Computed values

PET-OMat-S (machine-learned potential) gives the (010) surface of Ag2CdSiSSe3 [Cm] (4.1 Å film) a surface energy of 0.26 J m-2.
DFT-r2SCAN predicts that the (010) surface of Sc2Ge2Te5 [Cm] (8.8 Å film) has a surface energy of 0.28 J m-2.
DFT-PBEsol predicts that the (100) surface of Zn5Se2Te3 [Imm2, No. 44] (slab thickness = 6.3 Å) has a surface energy of 0.37 J m-2.
MACE-MPA-0+D3(BJ) (machine-learned potential) predicts that the (11-20) surface of SrNa2O2 [P-3m1, No. 164] (slab thickness = 11.2 Å) has a surface energy of 1.07 J m-2.
optPBE-vdW gives the (110) surface of InLiK2As2 [Cmce, No. 64] (slab thickness = 4.9 Å) (remark: doubtful: it includes the strain energy of another functional's geometry) a surface energy of 0.54 J m-2.
r2SCAN+D3(BJ)+SOC predicts that the (11-20) surface of AgPdZr [P6_3/mmc, No. 194] (slab thickness = 9.4 Å) (remark: doubtful: it includes the strain energy of another functional's geometry) has a surface energy of 1.84 J m-2.
DFT-HSE06 gives the (010) surface of In3Ir [Pnma, No. 62] (slab thickness = 12.5 Å) (remark: doubtful: it includes the strain energy of another functional's geometry) a surface energy of 1.00 J m-2.
DFT-PBEsol predicts that the (010) surface of BiGaSr4 [C2/c, No. 15] (slab thickness = 14.7 Å) has a surface energy of 0.37 J m-2.
DFT-PBEsol gives the (11-20) surface of Al5NiCo2Ru2 [R-3m, No. 166] (slab thickness = 6.1 Å) a surface energy of 2.43 J m-2.
DFT-r2SCAN predicts that the (10-10) surface of InSr3O [P6_3/mmc, No. 194] (slab thickness = 12.6 Å) has a surface energy of 0.64 J m-2.
DFT-HSE06 gives the (100) surface of BaIrPdIn2 [P4/nmm] (7.0 Å film) (remark: doubtful: it includes the strain energy of another functional's geometry) a surface energy of 0.82 J m-2.
MACE-MPA-0 (machine-learned potential) gives the (11-20) surface of SnNi2Sb [P-6m2, No. 187] (slab thickness = 7.8 Å) a surface energy of 1.03 J m-2.
DFT-HSE06 gives the (10-10) surface of SnY2N [P6_3/mmc, No. 194] (slab thickness = 15.1 Å) (remark: doubtful: it includes the strain energy of another functional's geometry) a surface energy of 1.51 J m-2.
PET-MAD-S 1.6+D3(BJ) (machine-learned potential) gives the (010) surface of LiRb2As [Cmcm, No. 63] (slab thickness = 12.3 Å) a surface energy of 0.64 J m-2.
PBEsol+D3 predicts that the (100) surface of GaAu [Pnma, No. 62] (slab thickness = 9.1 Å) (remark: doubtful: it includes the strain energy of another functional's geometry) has a surface energy of 1.50 J m-2.
DFT-HSE06 predicts that the (010) surface of WNb [Amm2, No. 38] (slab thickness = 9.6 Å) (remark: doubtful: it includes the strain energy of another functional's geometry) has a surface energy of 3.50 J m-2.
DFT-HSE06 predicts that the (10-10) surface of Cd6SSe5 [P31m, No. 157] (slab thickness = 6.4 Å) has a surface energy of 0.31 J m-2.
PET-OMat-S (machine-learned potential) gives the (100) surface of Zr2CSi [Pmn2_1, No. 31] (slab thickness = 6.4 Å) a surface energy of 1.44 J m-2.
r2SCAN+D3(BJ)+SOC predicts that the (010) surface of ZnCdMgTe3 [Imm2, No. 44] (slab thickness = 8.9 Å) (remark: doubtful: it includes the strain energy of another functional's geometry) has a surface energy of 0.41 J m-2.
DFT-PBEsol gives the (11-20) surface of Al2Pd4TiHf [P-6m2, No. 187] (slab thickness = 4.2 Å) a surface energy of 1.86 J m-2.
DFT-PBEsol predicts that the (100) surface of YbNi2B2C [I4/mmm] (3.5 Å film) has a surface energy of 2.31 J m-2.
PET-OMAD-S (machine-learned potential) predicts that the (11-20) surface of GaSiO3 [P-31m, No. 162] (slab thickness = 9.4 Å) has a surface energy of 1.18 J m-2.
DFT (LDA) predicts that the (11-20) surface of Al4GaP2As3 [R3m, No. 160] (slab thickness = 5.9 Å) (remark: doubtful: it includes the strain energy of another functional's geometry) has a surface energy of 0.99 J m-2.
DFT-r2SCAN predicts that the (110) surface of NiInGe [F-43m, No. 216] (slab thickness = 6.3 Å) has a surface energy of 1.02 J m-2.